Calculated properties

Mn2Zr3S8 (No. 12); HSE06; net magnetization 0.77 μB/atom
Sc2BiTe (R-3m); BEEF-vdW; ΔHf -0.84 eV per atom
GdLa2O3 (No. 164); PBEsol; transverse wave speed cT in a polycrystalline solid 3.011 km s⁻¹; ΘD (elastic) 398.5 K
MgYCuP2 (No. 156), (11-20) facet, 12.0 Å film; PBEsol; electron affinity (EA) 3.30 eV
AcZnAsO (No. 129), (100) facet, 6.2 Å film; r2SCAN; electron affinity (EA) 2.72 eV
TaCo6Al5 (Cmmm), neutral Al vacancy (site 3 of 3), 36-atom cell, from the pure elements; r2SCAN (remark: doubtful: it includes the strain energy of another functional's geometry); E_f 3.66 eV
Y4PdGa12 (Im-3m); HISS (remark: doubtful); DOS near EF (about ±0.4 eV) 0.186 states/eV per atom
CaMgAg6 (Pmm2), Pb substituting for Ag (site 3 of 4), 1 in 24; PBEsol; a-axis lattice constant 4.832 angstrom; b-axis lattice constant 5.980 angstrom; unit-cell edge length c 5.148 angstrom; avg. dopant–NN distance (12 neighbors) 3.041 angstrom; relative change in volume per atom 1.823 %
ordered In0.75Ga0.25Te0.5S0.5 (No. 6); rev-vdW-DF2; ΔHf -0.38 eV per atom
TiRhCu (No. 107), (110) facet, 11.1 Å film; r2SCAN; workfunction 4.46 eV
YSiO (No. 166), Sb substitutional on Si, 1 in 14; PBEsol; substitutional energy 1.04 eV
W2Ru5Co (No. 38), Ta substitutional on W (site 1 of 2), 1 in 8; LDA; DOS near EF (about ±0.4 eV) 0.986 states/eV per atom